Calculated properties

We ran PBEsol on a sheet of Hf2ZrS6 (-1% biaxial strain in its plane) and found that its mean nearest-neighbor separation is 2.521 Å, its vertical distance between the top and bottom atoms is 2.933 Å, its shortest Zr–X distance (X in the first shell) is 2.539 Å and its distance from Zr to its farthest first-shell neighbor is 2.544 Å. When a two-dimensional crystal of InGaS$_2$ (indium gallium sulfide) (in-plane strain: -1%, biaxial) is calculated with PBEsol, the mean nearest-neighbor separation is 2.424 Å, the vertical distance between the top and bottom atoms is 4.964 Å, the shortest Ga–X distance (X in the first shell) is 2.371 Å and the distance from Ga to its farthest first-shell neighbor is 2.605 Å. We ran PBE on In$_3$ScO$_6$ (indium scandium oxide) in R3 (under biaxial strain of -3% in the (0001) plane, other dimensions fixed) and found that its mean nearest-neighbor separation is 2.079 Å, its shortest Sc–X distance (X in the first shell) is 2.042 Å and its distance from Sc to its farthest first-shell neighbor is 2.174 Å. When HfSnO4 in Cmmm (+1.5% shear strain between [010] and [001]) is calculated with PBEsol, the mean nearest-neighbor separation is 2.070 Å, the shortest O–X distance (X in the first shell) is 2.068 Å and the distance from O to its farthest first-shell neighbor is 2.089 Å. When BeCo$_2$O$_3$ (beryllium cobalt oxide) in Imm2 (under biaxial strain of -3% in the (001) plane, other dimensions fixed) is calculated with PBE, the mean nearest-neighbor separation is 1.709 Å, the shortest O–X distance (X in the first shell) is 1.611 Å and the distance from O to its farthest first-shell neighbor is 1.663 Å. We ran PBEsol on the Fe-Co compound FeCo$_6$ in R-3m (under biaxial strain of +1.5% in the (0001) plane, other dimensions fixed) and found that its mean nearest-neighbor separation is 2.460 Å, its shortest Fe–X distance (X in the first shell) is 2.494 Å and its distance from Fe to its farthest first-shell neighbor is 2.505 Å. When GeSi3O8 in Cmmm (+1.12% shear strain between [010] and [001]) is calculated with PBEsol, the mean nearest-neighbor separation is 1.777 Å, the shortest Ge–X distance (X in the first shell) is 1.859 Å and the distance from Ge to its farthest first-shell neighbor is 1.898 Å. We ran PBEsol on the Li-Cd compound Li$_3$Cd in Fm-3m (constrained to the Li$_3$Pt lattice) (remark: doubtful) and found that its mean nearest-neighbor separation is 2.619 Å and its average distance from the Cd site to its 8 nearest neighbors is 2.619 Å. When Zr$_2$TiN$_3$ (zirconium titanium nitride) in C2/m (-2.4% uniaxial deformation along [010], cell otherwise fixed) is calculated with PBE, the mean nearest-neighbor separation is 2.196 Å, the shortest N–X distance (X in the first shell) is 2.143 Å and the distance from N to its farthest first-shell neighbor is 2.302 Å. When a two-dimensional crystal of WMoS$_2$Te$_2$ (in-plane strain: +2%, biaxial) is calculated with r2SCAN, the mean nearest-neighbor separation is 2.517 Å, the vertical distance between the top and bottom atoms is 3.602 Å, the shortest Mo–X distance (X in the first shell) is 2.451 Å and the distance from Mo to its farthest first-shell neighbor is 2.746 Å. We ran PBE on Ag$_4$AsI in I4/mmm (constrained to the Na$_4$AsI lattice) and found that its mean nearest-neighbor separation is 3.176 Å and its average distance from the Ag site to its 8 nearest neighbors is 3.314 Å. When a sheet of VSe2 (+0.8% biaxial strain in its plane) is calculated with PBEsol (remark: not the ground state), the mean nearest-neighbor separation is 2.462 Å, the vertical distance between the top and bottom atoms is 3.137 Å, the shortest V–X distance (X in the first shell) is 2.462 Å and the distance from V to its farthest first-shell neighbor is 2.462 Å. We ran PBE on WMoN$_2$ (tungsten molybdenum nitride) in P-3m1 (+1.5% uniaxial deformation along [0001], cell otherwise fixed) and found that its mean nearest-neighbor separation is 2.199 Å, its shortest Mo–X distance (X in the first shell) is 2.208 Å and its distance from Mo to its farthest first-shell neighbor is 2.208 Å. We ran PBE on BaAl$_2$HfO$_6$ (barium aluminum hafnium oxide) in Imm2 (constrained to the SrAl$_2$HfO$_6$ lattice) and found that its mean nearest-neighbor separation is 1.975 Å and its average distance from the Ba site to its 5 nearest neighbors is 2.549 Å. When a two-dimensional crystal of In$_5$GaTe$_2$Se$_4$ (in-plane strain: +1.5%, biaxial) is calculated with PBEsol, the mean nearest-neighbor separation is 2.654 Å, the vertical distance between the top and bottom atoms is 5.478 Å, the shortest Ga–X distance (X in the first shell) is 2.502 Å and the distance from Ga to its farthest first-shell neighbor is 2.609 Å. We ran PBE on CdInAlO$_4$ (cadmium indium aluminum oxide) in R3m (+4.5% [11-20]/[0001] shear strain) and found that its mean nearest-neighbor separation is 2.018 Å, its shortest Cd–X distance (X in the first shell) is 2.176 Å and its distance from Cd to its farthest first-shell neighbor is 2.198 Å. When La$_2$O$_2$Se in P-3m1 (under biaxial strain of -3% in the (0001) plane, other dimensions fixed) is calculated with PBE, the mean nearest-neighbor separation is 2.522 Å, the shortest La–X distance (X in the first shell) is 2.383 Å and the distance from La to its farthest first-shell neighbor is 2.435 Å. When MnRhNiSn in F-43m (+3% biaxial strain in the (111) plane, other dimensions held) is calculated with PBEsol, the mean nearest-neighbor separation is 2.633 Å, the shortest Ni–X distance (X in the first shell) is 2.618 Å and the distance from Ni to its farthest first-shell neighbor is 2.727 Å. When a two-dimensional crystal of Bi$_5$SbSeTe$_8$ (in-plane strain: -1%, biaxial) is calculated with r2SCAN, the mean nearest-neighbor separation is 3.055 Å, the vertical distance between the top and bottom atoms is 7.600 Å, the shortest Bi–X distance (X in the first shell) is 3.040 Å and the distance from Bi to its farthest first-shell neighbor is 3.252 Å. We ran PBE on MgZn$_3$O$_4$ (magnesium zinc oxide) in P3m1 (constrained to the CdZn$_3$O$_4$ lattice) and found that its mean nearest-neighbor separation is 2.051 Å and its average distance from the Mg site to its 4 nearest neighbors is 2.047 Å. When ZrTa$_4$C$_5$ (zirconium tantalum carbide) in C2/m (under biaxial strain of +2.4% in the (001) plane, other dimensions fixed) is calculated with r2SCAN, the mean nearest-neighbor separation is 2.242 Å, the shortest Zr–X distance (X in the first shell) is 2.308 Å and the distance from Zr to its farthest first-shell neighbor is 2.356 Å. We ran PBE on BiInO2S in I4mm (on the lattice of BiInO2Se) and found that its mean nearest-neighbor separation is 2.432 Å and its average distance from the S site to its 21 nearest neighbors is 3.571 Å. When GaAs (gallium arsenide) in R-3m (constrained to the GaP lattice) is calculated with PBEsol, the mean nearest-neighbor separation is 2.351 Å and the average distance from the As site to its 4 nearest neighbors is 2.361 Å. We ran PBEsol on a sheet of VCrBr6 and found that its mean nearest-neighbor separation is 2.485 Å, its vertical distance between the top and bottom atoms is 2.859 Å, its length of lattice vector a is 6.331 Å and its average distance from the Br site to its 2 nearest neighbors is 2.493 Å.